formula & space group & case & method & remark & result \\
\hline
monoclinic Fe1 In1 Y1 & C2/m, no. 12 & under 2 GPa & GGA-PBEsol & - & calculated band gap 0.00 eV \\
tetragonal Mn1 Ru1 V4 & P4/mmm, no. 123 & - & MS0 & doubtful: it includes the strain energy of another functional's geometry & formation enthalpy -0.34 eV atom⁻¹ \\
hexagonal Ca1 Si1 Zn1 & P6$_{3}$/mmc, no. 194 & under biaxial strain of -1.5% in the (0001) plane & HSE06 hybrid DFT & - & calculated band gap 0.00 eV \\
tetragonal CSe$_{2}$ (carbon diselenide) & P4$_{2}$/mnm, no. 136 & under 1.5 GPa & rev-vdW-DF2 & - & calculated smallest direct gap 1.701 eV \\
RbAgHgS2 & I-4m2 & - & HSE06 hybrid DFT & - & ρ 5.839 g/cc; mean NN distance 2.853 Å; a-axis lattice constant 4.301 Å; unit-cell edge length c 14.09 Å; average nearest-neighbor distance at the 4-coordinate S site 2.663 Å \\
tetragonal Bi1 Pd5 Zn1 & P4/mmm, no. 123 & under biaxial strain of +1% in the (001) plane & r2SCAN meta-GGA & - & V/N 17.2 A^3/atom \\
rhombohedral Au1 Cu2 Sc4 Zn1 & R-3m, no. 166 & - & HSE06 hybrid DFT & - & bulk modulus K 91 GPa \\
hexagonal Ge1 Mn1 Sc1 & P-62m, no. 189 & - & SevenNet-l3i5 (machine-learned potential) & - & C$_{44}$ 52.61 GPa; ν$_{VRH}$ 0.328; longitudinal sound speed in the polycrystalline material 5.125 km s⁻¹; polycrystalline transverse sound velocity 2.595 km s⁻¹; θ$_{D}$ from the mean sound velocity 340.7 K \\
tetragonal Cd1 In2 Sc1 & P4/mmm, no. 123 & lattice parameters set to ScZnIn$_{2}$ values & r2SCAN meta-GGA & - & calculated band gap 0.00 eV \\
RhNiCu3Al5 & P4mm & -2% biaxial strain in the (100) plane & r2SCAN meta-GGA & - & average DOS within approximately ±0.2 eV of the Fermi level 0.265 states/eV per atom; energy relative to the unstrained structure 4.709 meV per atom; half-trace of the in-plane stress tensor (compression negative) -2.917 GPa \\
orthorhombic Nb1 O8 Sc2 Ta1 & Pnc2, no. 30 & under biaxial strain of +1.2% in the (001) plane & MACE-MPA-0 (machine-learned potential) & - & V/N 12.1 A^3/atom \\
monoclinic As2 Cr1 Cs1 S7 & C2, no. 5 & lattice parameters set to CsCrP$_{2}$S$_{7}$ values & LDA+U & - & largest on-site spin moment 3.094 Bohr magnetons \\